According to DFT-PBEsol, Pd<sub>2</sub>Si (No. 166) has a directionally averaged resistivity–mean free path product of 12.86 10⁻¹⁶ Ω m², a ρλ figure of merit for basal-plane transport of 12.46 10⁻¹⁶ Ω m², a ρλ product along [001] of 13.75 10⁻¹⁶ Ω m², a relative energy vs. the P-62m polymorph of 100.2 meV per atom, a Poisson's ratio (Voigt–Reuss–Hill average) of 0.344 and a longitudinal sound speed in the polycrystalline material of 5.338 km s⁻¹. At the DFT-PBEsol level, MgZr<sub>2</sub>Zn (No. 99) shows a directionally averaged resistivity–mean free path product of 13.06 10⁻¹⁶ Ω m², a ρλ figure of merit for basal-plane transport of 10.44 10⁻¹⁶ Ω m², a ρλ product along [001] of 26.25 10⁻¹⁶ Ω m², a Poisson's ratio (Voigt–Reuss–Hill average) of 0.291, a longitudinal sound speed in the polycrystalline material of 4.734 km s⁻¹ and a polycrystalline shear wave velocity of 2.570 km s⁻¹. At the DFT-PBEsol level, Pt<sub>2</sub>CuAl (No. 139) shows a directionally averaged resistivity–mean free path product of 10.76 10⁻¹⁶ Ω m², a ρλ figure of merit for basal-plane transport of 13.83 10⁻¹⁶ Ω m², a ρλ product along [001] of 7.446 10⁻¹⁶ Ω m², a Poisson's ratio (Voigt–Reuss–Hill average) of 0.335, a longitudinal sound speed in the polycrystalline material of 4.751 km s⁻¹ and a polycrystalline shear wave velocity of 2.369 km s⁻¹. According to DFT-PBEsol, ScPdGa (No. 187) has a directionally averaged resistivity–mean free path product of 12.23 10⁻¹⁶ Ω m², a ρλ figure of merit for basal-plane transport of 16.07 10⁻¹⁶ Ω m², a ρλ product along [001] of 8.276 10⁻¹⁶ Ω m², a Poisson's ratio (Voigt–Reuss–Hill average) of 0.334, a longitudinal sound speed in the polycrystalline material of 4.821 km s⁻¹ and a polycrystalline shear wave velocity of 2.406 km s⁻¹. According to DFT (r2SCAN), LaPdAs2 (R-3m) (remark: doubtful: it relaxed to a cell whose proportions differ from the given one's by over 8%) has a directionally averaged resistivity–mean free path product of 11.82 10⁻¹⁶ Ω m², a ρλ figure of merit for basal-plane transport of 10.47 10⁻¹⁶ Ω m², a ρλ product along [001] of 15.96 10⁻¹⁶ Ω m², a Poisson's ratio (Voigt–Reuss–Hill average) of 0.448, a longitudinal sound speed in the polycrystalline material of 3.718 km s⁻¹ and a polycrystalline shear wave velocity of 1.141 km s⁻¹. At the SG4 level, MgSc<sub>2</sub>Sn (No. 123) shows a directionally averaged resistivity–mean free path product of 15.10 10⁻¹⁶ Ω m², a ρλ figure of merit for basal-plane transport of 13.79 10⁻¹⁶ Ω m², a ρλ product along [001] of 18.63 10⁻¹⁶ Ω m², a Poisson's ratio (Voigt–Reuss–Hill average) of 0.247, a longitudinal sound speed in the polycrystalline material of 5.243 km s⁻¹ and a polycrystalline shear wave velocity of 3.041 km s⁻¹. At the DFT-PBEsol level, TiNbMoSi (P4mm) shows a directionally averaged resistivity–mean free path product of 9.643 10⁻¹⁶ Ω m², a ρλ figure of merit for basal-plane transport of 8.939 10⁻¹⁶ Ω m², a ρλ product along [001] of 11.44 10⁻¹⁶ Ω m², a Poisson's ratio (Voigt–Reuss–Hill average) of 0.306, a longitudinal sound speed in the polycrystalline material of 6.555 km s⁻¹ and a polycrystalline shear wave velocity of 3.468 km s⁻¹. At the DFT-PBEsol level, Au<sub>2</sub>AgCu (No. 123) shows a directionally averaged resistivity–mean free path product of 8.798 10⁻¹⁶ Ω m², a ρλ figure of merit for basal-plane transport of 8.047 10⁻¹⁶ Ω m², a ρλ product along [001] of 10.82 10⁻¹⁶ Ω m², a Poisson's ratio (Voigt–Reuss–Hill average) of 0.399, a longitudinal sound speed in the polycrystalline material of 3.654 km s⁻¹ and a polycrystalline shear wave velocity of 1.497 km s⁻¹.